Formula  Symmetry  Case  Theory  Remark  Result
gaseous BiBr2  -  name: bismuth dibromide  binary-encounter-Bethe (BEB) theory on G0W0 levels//ωB97X-D3(BJ)  this method missed its lab check  peak total electron-impact ionization cross section 14.1 Å²
α-MoTe2  -  interstitial Pt atom  HSE06  this charge state isn't settled  distance from the Pt atom to its nearest neighbour, Te (charge +1) 2.51 Å
Al3Sc  Pm-3m  randomly placed interstitial B atoms, 5.8 per 100 lattice sites  PBEsol  -  density 3.03 g/cm³; volume change from the perfect crystal with as many sites (uncertain by 0.5 points or more) 3.9 %
Ta diffusion along the coincidence-site-lattice interface between Mo(110) and Ti-terminated TiN(111)  -  14:13 lattice match, 0.8° rotation, strains of 0.2% and -2.7% in TiN  PBEsol  the same calculation in r2SCAN missed its lab check; an idealized interface  segregation energy from its most stable site in bulk Mo (negative if bound) 0.07 eV
O interstitial in 3:2:1 (In:Ga:Zn) amorphous In-Ga-Zn oxide  -  at a site where it rests at charge 0 as a peroxide ion, with O bonded to Ga at 1.89 Å, Ga at 2.06 Å, and O bonded to Ga at 2.08 Å, In at 2.15 Å, In at 2.34 Å  r2SCAN  a learned potential made the glass; not checked against measurements, and a related check on crystals missed; a single hole may be bound too weakly; one site in one model  transition level below conduction band (0/-1) 0.62 eV; transition level below conduction band (-1/-2) 0.92 eV; transition level above valence band (0/-1) 0.83 eV; transition level above valence band (-1/-2) 0.53 eV
VN  P-6m2, hexagonal  vacancy-mediated Cr diffusion, on the V sublattice, in a pair with one V vacancy  optB86b-vdW on r2SCAN geometries  not checked against measurements  solute-vacancy binding energy (positive if they attract) 0.04 eV
amorphous-phase Ta3N5  -  reaction Ta-N + HBr → Ta-Br + H-N of one molecule with one Ta-N bond, for one 1.93 Å Ta–N bond chosen for its low-energy transition state, attacked Ta coordinated by 6 N, leaving N by 2 Ta, Ta–N–Ta angle 145°  r2SCAN+rVV10  this method missed its lab check on reaction energies; a learned potential made the glass; other bonds change too; the search is unsure in glasses with a metal; the molecule falls apart with no barrier; the attacked bond doesn't fully break  reaction energy (from the free gas and the empty glass, negative if favourable) 0.03 eV
beta-Si3N4  P63/m  Hf on Si's site next to Mg on Si's site, net spin 1 μB at charge -1 and 0 μB at charge -2  HSE06 + one-dimensional multiphonon theory  from an extrapolated curve; other routes probably dominate; such values missed their lab check badly, and real capture can be far faster  direct multiphonon capture cross-section at 300 K (hole capture at charge -2) 4.9e-15 cm²; direct multiphonon capture cross-section at 150 K (hole capture at charge -2) 7.2e-15 cm²; direct multiphonon capture cross-section at 450 K (hole capture at charge -2) 5.1e-15 cm²; direct multiphonon capture coefficient at 300 K (hole capture at charge -2) 5.7e-08 cm³/s; activation energy of the capture cross-section near 300 K (hole capture at charge -2) 0.00 eV